First-principles data

With HSE06, we obtain for a Zr vacancy next to F substituting for O (V_Zr–F_O) in zirconium(IV) silicate (ZrSiO4) [I41/amd] (charge 0, spin 1/2, about C1 symmetry, nucleus: Zr with 8 O at 1.98 to 2.41 Å, 2.41 Å from the atom with the most spin) (remark: this charge is never the stable one; the isotropic part is numerically unsure by about 3 MHz; the isotropic part lacks core polarization) an a_iso(⁹¹Zr) of 6.92 MHz.
Calculations on polar orthorhombic (Pca21) ZrO2 with Tb on 6.25% of the cation sites and compensating vacancies on 1.56% of the O sites (stress-free, one quasi-random Zr30Tb2O63 cell, uniform polarization reversal through the tetragonal structure) with r2SCAN+rVV10 (remark: not checked against measurements) yield a polarisation switching barrier of 27.3 meV per formula unit, a ΔE between final and initial polarization states, E_final − E_initial, with dopants kept on their original sites of 14.1 meV per formula unit and a ferroelectric polarization Ps along c, half of the total reversal 2P_s of 47.9 μC/cm².